Li5RhPd4In6 in F-43m, (110) surface
functional: r2SCAN+rVV10
specific surface energy: 1.05 J m⁻²

Cs<sub>2</sub>Ni<sub>9</sub>In<sub>7</sub>Sb<sub>4</sub> in R-3m, rhombohedral, non-spin-polarized
functional: r2SCAN+rVV10
formation energy: -0.27 eV atom⁻¹

3C-aluminium nitride
functional: G0W0 from r2SCAN
calculated direct–fundamental quasiparticle gap difference (G₀W₀, electron–hole interaction neglected): 0.95 eV

Hg<sub>2</sub>CdTeSe<sub>2</sub> in Cmc2<sub>1</sub>, orthorhombic, (100) surface
functional: r2SCAN+rVV10
specific surface energy: 0.26 J m⁻²

cubic perovskite BaNbO<sub>3</sub>, (100) surface
functional: r2SCAN+rVV10
specific surface energy: 1.48 J m⁻²

terbium sesquiselenide in Fddd, orthorhombic
functional: r2SCAN+rVV10
atomic volume: 28.9 Å3/atom

dinickel orthosilicate olivine
functional: HSE06 (on a learned potential's structures, which DFT didn't relax again where its forces were small, with any size correction from that potential's own relaxations, and in HSE06's lattice)
HSE06 migration barrier of interstitial Cu along the lowest-energy path: 0.96 eV

Pd3Pt3BeSb2 in P-62m, (10-10) surface, slab: large
functional: BEEF-vdW, on RPBE's structures
remark: relaxed again to a volume 9% larger than its try's
BEEF-vdW oxygen adsorption energy E<sub>ads</sub>: 1.50 eV
adsorption energy ΔE<sub>ads</sub> of OH calculated with the BEEF-vdW functional: 0.42 eV
BEEF-vdW adsorption energy of O relative to that of OH: 1.08 eV

Zr<sub>20</sub>Cd<sub>7</sub>Ga<sub>5</sub>N<sub>12</sub> in P3m1, trigonal
functional: r²SCAN
bulk elastic modulus: 138 GPa

Ti<sub>9</sub>O<sub>17</sub> in P-1, triclinic
functional: r²SCAN
theoretical density: 4.27 g/cm^3
decomposition energy (negative if stable): 4 meV atom⁻¹
E<sub>coh</sub>: 6.78 eV atom⁻¹
N(E<sub>F</sub>): 0.24 per eV per atom

Al<sub>2</sub>N<sub>3</sub>H<sub>3</sub> in Cmc2<sub>1</sub>, orthorhombic
functional: HSE06
calculated energy band gap: 4.92 eV

LiHg<sub>2</sub>InS<sub>4</sub> in Pmn2<sub>1</sub>, orthorhombic
functional: r2SCAN+rVV10
atomic volume: 24.0 Å3/atom

NaSrB2S4 in I4/mcm
functional: r²SCAN
formation energy: -0.80 eV atom⁻¹

InGaN<sub>2</sub> in P-4, tetragonal
functional: r²SCAN
theoretical density: 6.61 g/cm^3
decomposition energy (negative if stable): 50 meV atom⁻¹
E<sub>coh</sub>: 4.03 eV atom⁻¹

Th2Ta2O9 in C2221
functional: a fit to the RPA's screening (on r2SCAN's bands)
inverse range of the dielectric screening: 1.40 Å⁻¹

WSi2N4 in R3m
functional: r2SCAN+rVV10
theoretical density: 6.87 g/cm^3
decomposition energy (negative if stable): 13 meV atom⁻¹
E<sub>coh</sub>: 6.47 eV atom⁻¹

Sc<sub>2</sub>InGa<sub>2</sub> in P4/mbm, tetragonal
functional: r²SCAN
magnetic moment per atom: 0.00 μ_B/atom

Fe2O3 in C2/m
functional: r²SCAN
maximum atomic magnetic moment μ<sub>max</sub>: 3.73 Bohr magnetons
magnetisation μ<sub>0M</sub>: 0.00 T
FM stabilisation energy against the most favourable competing order: -417 meV per magnetic atom
experimental value: Fe2O3 (maghemite): saturation magnetisation 0.52 T; Fe2O3 (α, corundum, R-3c): ordered moment 5 μB (for Fe, approximate, neutron diffraction)

Sc4AlN3 in Cmcm, neutral Al vacancy, Al-rich
functional: r²SCAN
defect formation energy: 1.91 eV

LiCd<sub>2</sub>AlTe<sub>4</sub> in I-4, tetragonal
functional: r²SCAN
formation energy: -0.71 eV atom⁻¹

Rh<sub>3</sub>In<sub>5</sub>AlTe in Fmm2, orthorhombic, (111) surface
functional: GGA-PBEsol
specific surface energy: 1.08 J m⁻²

Bi<sub>2</sub>Sc<sub>3</sub>Hf<sub>4</sub>N<sub>6</sub> in P-3m1, trigonal
functional: r²SCAN
calculated energy band gap: 0.00 eV

CsLi<sub>2</sub>TlTiO<sub>4</sub> in Ima2, orthorhombic
functional: r2SCAN+rVV10
theoretical density: 5.49 g/cm^3
decomposition energy (negative if stable): 82 meV atom⁻¹
E<sub>coh</sub>: 4.76 eV atom⁻¹

anti-K2NiF4-type Ca<sub>4</sub>Bi<sub>2</sub>O
functional: a fit to the RPA's screening (on r2SCAN's bands)
inverse range of the dielectric screening: 1.18 Å⁻¹

silicon(IV) sulfide in P4<sub>2</sub>/nmc, tetragonal, (001) surface
functional: r2SCAN+rVV10
IP: 5.88 eV

spinel CuCr<sub>2</sub>Se<sub>4</sub>
functional: r²SCAN
formation energy: -0.71 eV atom⁻¹

Ba<sub>4</sub>IrO<sub>6</sub> in R-3c, rhombohedral
functional: r²SCAN
shear modulus μ: 38 GPa
E-modulus: 99 GPa

lanthanum monoxide in P-3m1, trigonal
functional: r²SCAN
remark: the magnetic order is undecided
magnetic moment per atom: 0.02 μ_B/atom

Sc(O<sub>2</sub>)(OH)·3H<sub>2</sub>O in Cm, monoclinic
functional: HSE06
calculated energy band gap: 5.38 eV

KLiSc<sub>2</sub>Te<sub>4</sub> in Cmcm, orthorhombic, (001) surface
functional: r2SCAN+rVV10
specific surface energy: 0.42 J m⁻²

Lu6PdCl10 in P-1
functional: r²SCAN
atomic volume: 27.2 Å3/atom

AuGaO<sub>2</sub> in R-3m, rhombohedral
functional: HSEsol
calculated smallest direct gap: 2.65 eV
calculated SOC-corrected band gap: 1.02 eV
theoretical density: 10.60 g/cm^3
decomposition energy (negative if stable): 16 meV atom⁻¹